Simulation summary

compound & space group & system & method & remark & effective mass of electrons [m₀] \\
\hline
CH7N7O4 & Pc, #7 & (001) biaxial strain, ε∥ = -3%, ε⊥ = 0 & r2SCAN+D3(BJ) & doubtful & 5.13 \\
K2NaHfOF5 & I4mm, #107 & - & r²SCAN & - & 0.55 \\
Cs2BaCd2Te4 & C2/m, #12 & - & GGA-PBEsol & - & 0.21 \\
Ti2RuNiBi2 & I-42d, #122 & - & GGA-PBEsol & - & 0.92 \\
KSnAs & P63mc & +2% biaxial strain in the (10-10) plane, other dimensions held & GGA-PBEsol & - & 0.12 \\
LiScRhSb & F-43m, #216 & - & LDA & - & 0.48 \\
Mg2SeS & P-4m2 & - & HSE & - & 0.25 \\
C3H8ClNO4 & P21/c & - & PBEsol+D3(BJ) & - & 1.19 \\